Computed values

Q: What does Boltzmann equation in r2SCAN+rVV10 give for zincblende indium monophosphide (temperature: 300, grain: 20)?
A: The directionally averaged lattice thermal conductivity κL at 300 K from the r2SCAN phonon BTE is 70.73 W/(m K), the smallest principal value of the lattice thermal conductivity tensor at 300 K from the Boltzmann transport equation with r²SCAN is 70.73 W/(m K), the lattice thermal conductivity anisotropy ratio κ_max/κ_min at 300 K (BTE, r2SCAN) is 1.00, the ⟨Γ/ω⟩ (phonon BTE, r2SCAN, 300 K) is 0.28 %, the fractional contribution of intermode tunnelling to κph at T = 300 K from the phonon Boltzmann equation in r2SCAN is 0.40 % and the r²SCAN+rVV10 κl,avg at T = 300 K and grain size d = 20 nm is 5.22 W/(m K).
When it is measured, the thermal conductivity is 70 W/(m K) (cubic).

Task: estimate the Ziman's formula (on r2SCAN's electron-phonon coupling, with PBEsol's spin-orbit correction) result for the hafnium beryllium silicide HfBeSi [P6_3/mmc] (spin-orbit: if heavy).
Answer: phonon-limited TCR at 300 K (r2SCAN, including any SOC correction) 0.425 % per K

Task: estimate the r2SCAN result for intermetallic MgCu5Cd4(110) [P4/mmm].
Answer: specific surface energy 1.01 J/m2

Task: estimate the r2SCAN result for ZnBe3Te4 [I-43m].
Answer: net spin moment 0.00 μ_B/atom

Q: What does r2SCAN+rVV10 give for the zinc indium nitride ZnIn3N4 [P-43m]?
A: The current spin polarisation (positive for majority spin) is 0.00 %, the rms electron velocity at the Fermi level is 3.76 10⁵ m/s, the minimum plasma frequency over all directions is 3.17 eV, the ρλ product is 18.9 10⁻¹⁶ Ω m², the minimum ρλ over the transport axes is 18.9 10⁻¹⁶ Ω m² and the (ρλ)_max (worst axis) is 18.9 10⁻¹⁶ Ω m².

Task: estimate the r2SCAN+U result for the (10-1) surface plane of lanthanum copper oxide LaCuO3 [P2_1/c].
Answer: specific surface energy 0.85 J/m2

Task: estimate the r2SCAN+U result for MnVSiO4 [Imma].
Answer: calculated Eg (direct) 2.62 eV

Task: estimate the r2SCAN result for the (100) surface of MnFeNi2B3 [Pnma].
Answer: specific surface energy 2.27 J/m2

Q: What does GW (G0W0@r2SCAN) give for Y4CoAl3W4O24 [P1] (start: r²SCAN)?
A: The calculated band-gap energy is 2.77 eV.

Q: What does Meep, on r2SCAN with the gap of HSE06 give for Gd2Y2O4TeF2 [I4/mmm] (gap: HSE06, wavelength: 193, period: 100, width: 30, height: 150)?
A: The WGP extinction ratio at 193 nm is 45.1 dB and the 193 nm transmittance as a wire-grid polarizer is 28 %.

Q: What does r2SCAN give for the rubidium hafnium oxide Rb2HfO3 [Cmc2_1]?
A: The density ρ is 4.77 g/cm³, the energy above the convex hull of competing phases is 87 meV atom⁻¹ and the cohesive energy Ec is 5.34 eV per atom.

Q: What does r2SCAN give for Na4Sr(CN2)3(100) [Im-3m]?
A: The specific surface energy is 0.55 J/m2.

Task: estimate the r2SCAN result for Ruddlesden-Popper dibarium stannate [I4/mmm].
Answer: shear modulus G 56 GPa and Young's modulus 143 GPa

Task: estimate the r2SCAN result for the strontium lutetium oxide Sr3Lu4O9 [R32].
Answer: bulk modulus B0 126 GPa

Task: estimate the r2SCAN+rVV10 result for ZnBeTeSe [R3m].
Answer: shear modulus G 36 GPa and Young's modulus 91 GPa

Task: estimate the r2SCAN result for YHF2 [Fm-3m].
Answer: calculated Eg (direct) 3.87 eV